1. trigonal VNbTaN3 [P3m1, No. 156], +1% equibiaxial strain in (0001): SCAN density of states within about 0.2 eV of the Fermi level 0.099 states/eV per atom